formula, symmetry, theory, first-shell ⟨d⟩ at the As site [angstrom]
CH2As4, Pm, rVV10, 2.284
ZrTiAs2O, C2/m, r²SCAN, 2.661
InAl2NAs2, Cm, r²SCAN, 2.754
GaAl2BAs4, Pm, r²SCAN, 2.323